OsRuRh8 (P2/m, monoclinic), -1% biaxial strain in the (100) plane by HSE06 -> elastic strain energy 5.704 meV/atom, mean in-plane stress (negative in compression) -7.061 GPa
In5GaP4Sb2 (Pmm2, orthorhombic), -1.6% biaxial strain in the (010) plane by BEEF-vdW -> elastic strain energy 4.761 meV/atom, mean in-plane stress (negative in compression) -1.653 GPa
Sn3Ge3Se5Te (P4mm), +0.8% biaxial strain in the (001) plane by r2SCAN -> elastic strain energy 1.295 meV/atom, mean in-plane stress (negative in compression) 1.078 GPa
SrPdCu4 (P-6m2, hexagonal), -0.75% biaxial strain in the (0001) plane by PET-MAD-S 1.6 (machine-learned potential) -> elastic strain energy 0.684 meV/atom, mean in-plane stress (negative in compression) -0.935 GPa
LaMoN3 (P2_1/m, monoclinic), +1% biaxial strain in the (001) plane by PBEsol -> elastic strain energy 1.928 meV/atom, mean in-plane stress (negative in compression) 1.947 GPa
X2-yttrium orthosilicate, +1% biaxial strain in the (010) plane by PET-MAD-S 1.6 (machine-learned potential) -> elastic strain energy 2.131 meV/atom, mean in-plane stress (negative in compression) 2.482 GPa
alpha-nickel(II) sulfide, -0.75% biaxial strain in the (0001) plane by PET-OMAD-S (machine-learned potential) -> elastic strain energy 0.614 meV/atom, mean in-plane stress (negative in compression) -0.645 GPa
CoPt (P-3m1, trigonal), +0.5% biaxial strain in the (0001) plane by EAM (force field) -> elastic strain energy 0.681 meV/atom, mean in-plane stress (negative in compression) 1.686 GPa
NaCuSe (Cmme, orthorhombic), -2% biaxial strain in the (001) plane by AM05 -> elastic strain energy 1.306 meV/atom, mean in-plane stress (negative in compression) -0.353 GPa
gahnite (zinc aluminate), -0.5% uniaxial strain along [110] by PET-OMat-S (machine-learned potential) -> elastic strain energy 0.221 meV/atom, uniaxial normal stress (compression negative) -1.435 GPa
TiCoPtAl (F-43m, cubic), +2.4% uniaxial strain along [001], other dimensions held by PET-OMat-S (machine-learned potential) -> elastic strain energy 5.407 meV/atom, uniaxial normal stress (compression negative) 4.897 GPa
TiFe4In (F-43m, cubic), +0.8% biaxial strain in the (111) plane by MACE-MPA-0 (machine-learned potential) -> elastic strain energy 1.473 meV/atom, mean in-plane stress (negative in compression) 2.147 GPa
Zr3Ga4 (Immm, orthorhombic), -0.5% biaxial strain in the (001) plane by MACE-MPA-0 (machine-learned potential) -> elastic strain energy 0.689 meV/atom, mean in-plane stress (negative in compression) -1.183 GPa
Gd4PtHg2Ga (Pmmm, orthorhombic), -0.75% uniaxial strain along [010] by SevenNet-l3i5 (machine-learned potential) -> elastic strain energy 0.146 meV/atom, uniaxial normal stress (compression negative) -0.246 GPa
Cu3N (copper nitride) (Pm-3m, cubic), +1.6% biaxial strain in the (110) plane, other dimensions held by PBEsol -> elastic strain energy 6.064 meV/atom, mean in-plane stress (negative in compression) 4.377 GPa
Ir2Ni2Ge3Si (Pm, monoclinic), +3% biaxial strain in the (010) plane, other dimensions held by PET-MAD-S 1.6 (machine-learned potential) -> elastic strain energy 28.33 meV/atom, mean in-plane stress (negative in compression) 10.04 GPa